Q: What does DFT (r2SCAN) give for FInMoO4 in C2/m (+1.5% strain applied along the [001] axis) (remark: doubtful: two programs disagree under PBEsol)?
A: The unit-cell edge length c is 8.467 Å.

Q: What does DFT (PBEsol) give for Al2CuLiO4 in R-3m (superlattice period 1 + 1)?
A: The cell volume per atom is 10 Å^3/atom.

Task: estimate the DFT (PBEsol) result for F7RbSc2 in Cmmm.
Answer: electron band mass 2.37 m_e

Q: What does hybrid DFT (HSE06) give for CrAg3Se4 in P-43m (remark: doubtful: the cell isn't fully relaxed; without LO-TO splitting)?
A: The top zone-centre optical mode is 285 cm^-1.

Task: estimate the DFT (r2SCAN) result for SSe3Sn5Te in R3m (+1.5% strain applied along the [0001] axis) (remark: without LO-TO splitting).
Answer: top zone-centre optical mode 207 cm^-1

Task: estimate the DFT (PBEsol) result for Ag2CuF6Ga in C2/m.
Answer: cell volume per atom 13 Å^3/atom

Task: estimate the DFT (PBEsol) result for Sr5SSe4 in I4/mmm (at 1 GPa).
Answer: calculated min. direct gap 2.053 eV

Q: What does LDA (VWN) give for Ru2Si4TiV in P4/mmm (cell parameters taken from TiVNi2Si4)?
A: The net spin moment is 0.1 μB/atom.